DFT results

CH4/GaAs(110), clean surface, intact molecule, surface coverage 0.74 nm^-2 by HSE06-D3//r2SCAN+rVV10 (remark: the same calculation in r2SCAN+rVV10 missed its lab check) => Ead (negative values indicate attraction to the surface) -0.23 eV
Cl2/OH:4H-SiC(0001), with each top-layer Si bonded to a single OH, intact molecule, surface coverage 1.02 nm^-2 by rev-vdW-DF2//r2SCAN+rVV10 (remark: not checked against measurements; an idealized termination) => Ead (negative values indicate attraction to the surface) -0.23 eV
SiH3N(CH3)2 adsorbed on RhSi(011) (MnP type, b < a < c setting) with Si termination by RPBE//rev-vdW-DF2 (remark: the same calculation in rev-vdW-DF2 missed its lab check; some starts fell apart, so it may be short-lived) => adsorption energy, with more negative values meaning stronger binding -0.62 eV, ΔE_form (ref. CH4(g), NH3(g), SiH4(g), H2(g)) 1.51 eV
RuO4 adsorbed on hydroxylated monoclinic HfO2(-111), with 2.3 terminal OH, 2.3 bridging OH and 2.3 H2O per nm², intact molecule, surface coverage 0.76 nm^-2 by RPA@PBEsol//r2SCAN+rVV10 (remark: not checked against measurements; a bond of the surface opens) => Ead (negative values indicate attraction to the surface) -0.64 eV
NbCl5 on α-cristobalite SiO2(101) with 2.4 trimethylsiloxy and 2.4 OH groups per nm², intact molecule, surface coverage 0.61 nm^-2 by HSE06-D3//r2SCAN+rVV10 (remark: not checked against measurements; distant slab atoms move, so it may depend on the cell's size; one of several forms of this termination) => Ead (negative values indicate attraction to the surface) -0.91 eV
cyclic adsorbate cyclo[CH2CH2CH2CH2CH2CH2CHCH] on a Ru(0001) slab by rev-vdW-DF2 (remark: this method missed its lab check) => adsorption energy, with more negative values meaning stronger binding -1.89 eV, energy of formation from CH4(g) and H2(g) 4.97 eV
1,2,4-triazole adsorbed on Si(100)-(2×1), with one H on each dimer atom, intact molecule, surface coverage 0.85 nm^-2 by r2SCAN+rVV10 (remark: not checked against measurements) => Ead (negative values indicate attraction to the surface) -0.28 eV
SiHMe3 adsorbed on bare Co(0001), coverage 1.19 per nm², intact by rev-vdW-DF2 (remark: the same calculation in r2SCAN+rVV10 missed its lab check; at best metastable, as a reacted form is lower in r2SCAN+rVV10) => Ead (negative values indicate attraction to the surface) -0.38 eV
atomic H adsorbed on fluorinated α-Al2O3(0001), with 15.3 bridging F per nm², 0.73/nm² coverage by RPBE-D3//r2SCAN+rVV10 (remark: not checked against measurements) => Ead (negative values indicate attraction to the surface) -0.03 eV, adsorption energy with respect to 1/2 H2(g) 2.26 eV
pyridine adsorbed on bare θ-TaN(0001), ending in Ta, coverage 1.12 per nm², intact by r2SCAN+rVV10 (remark: this method missed its lab check; the surface is metastable, as it has a lower form) => Ead (negative values indicate attraction to the surface) -4.65 eV
atomic O adsorbed on fluorinated wurtzite ZnO(0001), with 5.6 bridging F per nm², 0.92/nm² coverage by ωB97M-V//r2SCAN+rVV10 (remark: not checked against measurements; the slab has an unscreened polarization field; a bond of the surface opens) => Ead (negative values indicate attraction to the surface) -1.92 eV, adsorption energy with respect to 1/2 O2(g) 0.76 eV
CH2CHNCH2 adsorbed on Si-terminated NiSi2(111) by r2SCAN+rVV10//rev-vdW-DF2 (remark: the same calculation in rev-vdW-DF2 missed its lab check) => adsorption energy, with more negative values meaning stronger binding -2.26 eV, energy of formation from CH4(g), NH3(g) and H2(g) 3.37 eV
OH adsorbed on hydroxylated monoclinic ZrO2(-111), with 4.5 bridging OH per nm², intact molecule, surface coverage 0.75 nm^-2 by r2SCAN+rVV10 (remark: not checked against measurements) => Ead (negative values indicate attraction to the surface) -1.64 eV
Ta(NMe2)5 adsorbed on bare RuAl(110), intact molecule, surface coverage 1.00 nm^-2 by r2SCAN+rVV10 (remark: this method missed its lab check; at best metastable, as a reacted form is lower in r2SCAN+rVV10) => Ead (negative values indicate attraction to the surface) -1.82 eV
SiHCl3 adsorbed on Si-terminated Mo5Si3(110) by r2SCAN+rVV10//rev-vdW-DF2 (remark: the same calculation in rev-vdW-DF2 missed its lab check) => adsorption energy, with more negative values meaning stronger binding -0.41 eV, energy of formation from HCl(g), SiH4(g) and H2(g) -2.94 eV
tricarbonyl(1,3-cyclohexadiene)ruthenium adsorbed on β-Si3N4(0001) with 6.0 F and 6.0 NH per nm², intact molecule, surface coverage 0.67 nm^-2 by HSE06-D3//r2SCAN+rVV10 (remark: not checked against measurements) => Ead (negative values indicate attraction to the surface) -0.67 eV